ZnBeAsI (space group P21/m); r2SCAN+rVV10; bulk modulus 32 GPa
zirconium beryllium carbide (Zr2Be2C3) (space group R-3m); DFT (r2SCAN); bulk modulus 221 GPa
nickel cobalt telluride (NiCoTe4) (space group P2/m); DFT (r2SCAN); bulk modulus 59 GPa
lithium lead mercury telluride (Li2PbHgTe4) (space group I-42m); r2SCAN+rVV10; bulk modulus 28 GPa